HfGe2BiO8, (100) thin film, ~10 Å thick, outermost O replaced by S | HSE06 | calculated band gap: 0.0 eV
Mo2WGe4Si2(1 1 0) slab (Fmm2), thickness t = 8.0 Å | HSE06 | calculated band gap: 0.0 eV
HgMgTe2 (R3m), (11-20) surface, 6.9 Å film | HSE06@PBE | calculated band gap: 2.0 eV
Ni2Pt4Fe3(1 0 0) slab (C2/m), thickness t = 11.8 Å | HSE06 | calculated band gap: 0.0 eV
W4VTa3(1 1 0) slab (P4/mmm), thickness t = 9.0 Å | HSE06 | calculated band gap: 0.0 eV
Ni2PdPtFe2(1 0 1) slab (P4/mmm), thickness t = 10.2 Å | HSE06 | calculated band gap: 0.0 eV
zinc-blende ScN | HSE06 | calculated band gap: 3.6 eV [lab value: ScN (Fm-3m): band gap 0.9 eV]
MnTiSc2Si2 (P-4m2) | PBEsol | calculated band gap: 0.0 eV
HgCu2GeSSe3 (Cm) | SCAN+rVV10 (remark: doubtful: the gap is so narrow that the bands may be crossed or inverted) | calculated band gap: 0.0 eV
Au2Ba3Ge4, (001) thin film, ~9 Å thick, indexed on the ordered crystal's axes, outermost Ba replaced by Sr | HSE06 | calculated band gap: 0.0 eV
NiRuMo, (010) thin film, ~8 Å thick, indexed on the ordered crystal's axes | HISS | calculated band gap: 0.0 eV
Al3Ga2IrSc3(10-10) slab (P-62m), thickness t = 23.0 Å | HSE06 | calculated band gap: 0.0 eV
NpAu2Si2 (I4/mmm), (100) surface, 8.3 Å film | LDA | calculated band gap: 0.0 eV
SrSnS2 (P21/m), (010) surface, 8.3 Å film | PBEsol+D3(BJ) | calculated band gap: 1.2 eV
ordered Cd0.25Mg0.625Zn0.125Te (Amm2) | RS-DDH | calculated band gap: 2.6 eV
Zn4Th(1 0 0) slab (I4/mmm), thickness t = 8.4 Å | optPBE-vdW | calculated band gap: 0.0 eV